Simulation summary

* hydroxylated (101) face of α-cristobalite SiO2 with 4.9 OH nm⁻² present as single silanols, band of the skeletal bend at C bonded to O and Ru (mixed with the skeletal bend at Ru bonded to six C and O; bend of OH bonded to Ru and Si; the 3rd highest in wavenumber of 3 such; one mode per cell) at the reacting site after the step Ru(chd)(CO)3 → Ru(chd)(CO)2* + CO (chd = 1,3-cyclohexadiene), computational cell 1.6 nm² in area: PBEsol (remark: such values missed their lab check in r2SCAN+rVV10; the product may have lower forms; less sure, as it couples to atoms that were held) harmonic frequency 434 cm⁻¹